AM05 gives the (001) facet of Al4FeLa (Pmma, no. 51) (6.9 Å thick) a total magnetic moment per atom of 0.2 μB/atom.
AM05 predicts that the (100) facet of GeMgV (P4/nmm, no. 129) (5.7 Å thick) has a total magnetic moment per atom of 0.2 μB/atom.
GAM gives the (100) facet of NbO4V (Cmm2, no. 35) (6.6 Å thick) a total magnetic moment per atom of 0.3 μB/atom.
r²SCAN gives TmPtSb (F-43m) a total magnetic moment per atom of 0.6 μB/atom.
GGA-PBEsol predicts that the (110) facet of CoV (Pm-3m, no. 221) (12.1 Å thick) has a total magnetic moment per atom of 0.7 μB/atom.
WC predicts that the (311) facet of L12 Ni3Pt (6.5 Å thick) (remark: doubtful) has a total magnetic moment per atom of 0.7 μB/atom.
r²SCAN predicts that the (100) facet of Co3Fe5 (I4/mmm, no. 139) (4.0 Å thick) has a total magnetic moment per atom of 2.5 μB/atom.
LDA gives Al2BFe6 (P-62m, no. 189) a total magnetic moment per atom of 1.3 μB/atom.